compound	system	method	remark	intensity-weighted band centre (harmonic) [cm^-1]
(101) surface of α-cristobalite SiO2 with 4.9 Q³ silanols/nm²	band of the antisymmetric deformation of CH3 bonded to N (4 modes per cell) at the reacting site after the step O-HfCl3* + Me2NNH2 → O-HfCl2(NHNMe2)* + HCl (earlier: HfCl4 binds at O-H and loses Cl as HCl), 1.6 nm² surface cell	rev-vdW-DF2	such values missed their lab check in r2SCAN+rVV10; the product may have lower forms	1442